Crystal & Space group & Functional & Shortest distance from Ca to another atom [Å] \\
\hline
Ca2SiO4 & P21/m & r²SCAN & 2.285 \\